First-principles data

## gaseous W(CO)5(NCMe), name: (acetonitrile)pentacarbonyltungsten
G0W0@ωB97X-D3(BJ)//ωB97X-D3(BJ) results
remark: not checked against measurements
binding energy of occupied level 7 counted down from the HOMO, degenerate levels counted once: 14.9 eV
binding energy of occupied level 8 counted down from the HOMO, degenerate levels counted once: 15.1 eV
binding energy of occupied level 9 counted down from the HOMO, degenerate levels counted once: 15.4 eV
binding energy of occupied level 10 counted down from the HOMO, degenerate levels counted once: 16.4 eV
binding energy of occupied level 11 counted down from the HOMO, degenerate levels counted once: 17.0 eV
binding energy of occupied level 12 counted down from the HOMO, degenerate levels counted once: 17.6 eV

## Zn_Al near the a-Al2O3/a-In3GaZn2O8 interface, at a depth of 5.2 Å in amorphous Al2O3 from interface 1, 5-fold coordinated by O
HSE06 results
remark: one site in one model; the glass itself may hold the carrier; this method missed its lab check
thermodynamic transition level ε(0/-1) relative to the valence band maximum of amorphous In3GaZn2O8: 0.76 eV
EC − Et (0/-1, a-In3GaZn2O8): 1.50 eV
thermodynamic transition level ε(0/-1) relative to the valence band maximum of amorphous Al2O3: 0.85 eV
EC − Et (0/-1, a-Al2O3): 4.59 eV

## gallium zinc oxide (amorphous, 2 Ga per 1 Zn), Zn atom (bonded to 4 O; 3.44 Å from the defect) at interstitial H (charge -1; as H on metal; nearest metals Ga at 1.7 Å, Zn at 1.8 Å, Ga at 2.2 Å, Zn at 3.0 Å and Ga at 3.1 Å)
HSE06 on r2SCAN geometries results
remark: such values missed their lab check; a learned potential made the glass; usually not the lowest form at this charge
⁶⁷Zn C_Q: 27.8 MHz

## As dangling bond backed by one each of As, Ga and In, with a SH group added, near the interface of Al2O3 on As-terminated In0.5Ga0.5As(001), within In0.5Ga0.5As at 1.3 Å from interface 2, formed by Al2O3 and the lower In0.5Ga0.5As(001) surface terminated by arsenic
r2SCAN results
remark: one site in one model; the passivant also bonds to other atoms; this method missed its lab check
equilibrium S-H bond length, charge state 0: 1.351 Å
ν̃_harm(S-H), charge state 0: 2571 cm⁻¹
S-H stretch wavenumber with anharmonic correction, charge 0: 2449 cm⁻¹
harmonic S–deuterium stretch wavenumber, q = 0: 1846 cm⁻¹
ν_anh(S-D), charge 0: 1783 cm⁻¹

## diffusion of the N self-interstitial along the Σ17 (410)[001] symmetric tilt grain boundary in rock-salt TiN
r2SCAN results
remark: not checked against measurements
migration energy along [001]: 0.88 eV

## elementary step *Hf(NH)Cl4 → *Hf(HCl)NCl3 on the Hf/N-terminated (100) surface of HfN
harmonic transition-state theory on r2SCAN+rVV10//rev-vdW-DF2 results
remark: the same calculation in rev-vdW-DF2 missed its lab check on barriers; a lower path, on which other bonds change too, may exist; only an estimate, as no saddle converged
log10 of the rate constant of the forward reaction in s⁻¹ at 200 °C: -27.0
log10 of the rate constant of the forward reaction in s⁻¹ at 300 °C: -19.7
log10 of the rate constant of the forward reaction in s⁻¹ at 400 °C: -14.5
lg(k_rev/s⁻¹) at 300 °C: 0.5

## loss of SiH3 from adsorbed SiH3CH3, giving CH3* and SiH3*, on Si-terminated Mo3Si(110) already carrying 3.7 N(CH3)2 per nm², slab cell with a surface area of 1.35 nm²
harmonic transition-state theory on RPBE//rev-vdW-DF2 results
remark: the layer rearranges into a higher form than its reference, and a lower one may exist; the search may have missed a lower arrangement of the layer
log10 of the rate constant of the forward reaction in s⁻¹ at 200 °C: -6.1
log10 of the rate constant of the forward reaction in s⁻¹ at 300 °C: -2.8
log10 of the rate constant of the forward reaction in s⁻¹ at 400 °C: -0.5
300 °C reverse rate constant per site at unit coverages, log10(k/s⁻¹): 9.6
log10(sr) at 300 °C, with sr the reactive sticking coefficient without blocking by the layer: -17.2

## Ag (space group Fm-3m), Cu on Ag's site at the coherent twin boundary on (111), relative to its site in the bulk
r2SCAN (VASP) results
remark: not checked against measurements
E_seg (hexagonal stacking, 0.0 Å from the fault midplane): 0.002 eV
relative energy of the site with local cubic stacking at a distance of 2.4 Å from the middle of the fault: 0.003 eV
relative energy of the site with local cubic stacking at a distance of 4.8 Å from the middle of the fault: -0.001 eV

## an O vacancy with added F near the interface of amorphous La2O3 on amorphous SiO2, 0.3 Å into the amorphous SiO2 from interface 1
r2SCAN results
remark: one site in one model; a metastable level in HSE06; the glass itself may hold the carrier; the same calculation in HSE06 missed its lab check
thermodynamic transition level ε(+1/0) relative to the valence band maximum of amorphous La2O3: 3.73 eV

## Cl diffusion along the Σ19 (331)[1-10] symmetric tilt grain boundary in fcc Cu
PBEsol results
remark: the same calculation in r2SCAN missed its lab check
substitutional Cl energy relative to the most stable Cl site there: 0.00 eV
energy of substitutional Cl paired with an Cu-site vacancy, relative to the lowest-energy Cl state there: 0.29 eV
E(Cl interstitial or interstitialcy) − E(most stable Cl state there): 0.69 eV

## B1-phase AlN with B occupying 4.17% and Y occupying 4.17% of cation sites, relaxed lattice parameters and positions (zero stress), one Al44B2Y2N48 SQS, no configurational averaging
HSE06 on r2SCAN+rVV10 geometries results
remark: not checked against measurements
E_VBM − E_VBM(wurtzite), aligned at the anions: 0.89 eV
ΔEc relative to wurtzite (anion-aligned): 0.10 eV

## one Sb adatom at the A step of Zn(0001), the step with a square microfacet
r2SCAN+rVV10 results
ΔE(terrace → step foot): -1.143 eV

## added Zr atom in a-HfO2, charge state +1, EF at midgap, averaged over the lowest-energy site of each cell
DD-PBE0 on r2SCAN geometries results
remark: not checked against measurements; a learned potential made the glass; charge or spin leaves the guest in some cells
dissolution energy with respect to a free Zr atom: -6.27 eV

## extra H₂O molecule, whole or dissociated into two OH groups, in amorphous In-Ga oxide (In:Ga = 1:5), at a site beside a void where it rests at charge 0 as two hydroxyls, with O bonded to Ga at 1.94 Å, In at 2.18 Å, In at 2.62 Å, and O bonded to Ga at 2.06 Å, In at 2.15 Å
r2SCAN results
remark: a learned potential made the glass; not checked against measurements, and a related check on crystals missed; one site in one model; includes a lasting rearrangement of the glass
relative energy of the two-OH form (intact molecule taken as zero): -0.28 eV

## lone Ni adatom on free-standing phosphorene-like (puckered) monolayer SnSe
r2SCAN+rVV10+SOC results
remark: the same atoms are lower as another defect; an unsure charge correction; such values missed their lab check
trap level Et − Ev (+2/+1): -0.01 eV
trap depth Ec − Et (+2/+1): 1.31 eV
position of the +2/+1 defect transition level relative to E_vac: -4.65 eV

## 4H-SiC, scandium–scandium defect pair (Sc_Si–Sc_Si), 4H polytype, charge -1, spin 1/2, on the quasi-cubic site of Si and the quasi-cubic site of Si, about C1 symmetry, nucleus: C with 2 Si at 1.81 to 1.82 Å and 2 Sc at 2.09 to 2.12 Å, with the most spin
HSE06 results
A(¹³C) principal value (smallest in magnitude): -13.1 MHz
¹³C hyperfine tensor eigenvalue with the second-largest absolute value: -15.1 MHz
principal ¹³C hyperfine coupling constant of largest magnitude: 148 MHz
core contribution to A_iso(¹³C): -62.2 MHz